BaPb₄S₅ (No. 71) by r2SCAN+rVV10 shifted to the HSE06 gap -> na(589 nm) 3.91, refractive index along the b axis at 589 nm 4.04, refractive index for 589 nm light polarised parallel to the c-axis 3.74
CoI₂La₄Pd (No. 10) by r2SCAN+rVV10 -> imaginary part of the dielectric constant due to interband transitions at 3 eV 9.0, imaginary part of the dielectric constant due to interband transitions at 5 eV 6.9
BaIn₅Pd₂ (No. 71) by DFT (r2SCAN) -> reflectivity at 450 nm 59 %, reflectivity at 550 nm 65 %, reflectivity at 633 nm 68 %, reflectivity at 650 nm 68 %
MnRu₅ (No. 189), recoil-free γ-ray resonance absorption by ruthenium-99 by DFT (r2SCAN) -> average isomer shift relative to Ru metal 0.04 mm/s